Calculated properties

gas-phase reaction CrBr3 → CrBr2 + Br; PBE0-D3(BJ); Cr-Br bond length to the leaving ligand in the reactant 2.269 angstrom; total Mayer-Wiberg bond order to the leaving ligand 0.91; inverse compliance constant of the breaking bond 216 N/m; Σq_Bader over the atoms of the leaving ligand, reactant state -0.47 e; electronic dissociation energy to unrelaxed fragments 250 kJ/mol